Crystal & Symmetry & System & Theory & Remark & Result \\
\hline
gas-phase oxidative addition of HF to Ru(CO)$_3$ to form RuHF(CO)$_3$ & - & - & transition-state theory with Eckart tunneling on PBE0-D3(BJ)//ωB97X-D3(BJ) & the same calculation in ωB97M-V missed its lab check on rates; overstated, as the saddle lies below the reactants; may be far slower at low pressure & decadic logarithm of the reaction rate constant in cm³ per molecule per second at 100 °C in the high-pressure limit -12.3; decadic logarithm of the reaction rate constant in cm³ per molecule per second at 200 °C in the high-pressure limit -12.5; decadic logarithm of the reaction rate constant in cm³ per molecule per second at 300 °C in the high-pressure limit -12.6; decadic logarithm of the reaction rate constant in cm³ per molecule per second at 400 °C in the high-pressure limit -12.6 \\
amorphous indium gallium zinc oxide with an atomic ratio of In:Ga:Zn = 10:1:1 & - & O atom (bonded to 3 In; 3.47 Å from the defect) at an O vacancy with one H 2.5 Å away (charge -1; as H on metal; the missing O was bonded to 2 In and 1 Ga; the metals nearest to the vacant site are In at 1.4 Å, Ga at 1.6 Å, In at 2.2 Å, In at 3.2 Å and In at 3.5 Å) & HSE06 on r²SCAN geometries & such values missed their lab check; a learned potential made the glass; metals trap two of the electrons, and in HSE06 such forms are almost never as stable as charge +1 & oxygen-17 quadrupolar coupling C_Q 4.82 MHz \\
interstitial H near the SiO$_2$/Si(111) interface & - & depth of 0.8 Å in amorphous SiO$_2$ from interface 2, 1 O neighbor(s) in charge state +1, 1 Si neighbor(s) in charge state -1 & HSE06 & one site in one model & M$_{tot}$ (spin) for charge state -1 0.00 μ_B; H–Si bond length, the shortest bond of the H atom, in charge state -1 1.519 Å; IAO-based partial atomic charge on H at total charge -1 -0.18 e \\
wurtzite AlN & P63mc & B on Al's site next to S on N's site, charge 0, spin 1/2, about Cs symmetry, nucleus: Al with 4 N at 1.90 to 1.93 Å, 3.12 Å from the atom with the most spin, mean of 2 alike & r²SCAN on HSE06 geometries & this charge is never the stable one & Voronoi atomic spin population ρ 0.016 electrons \\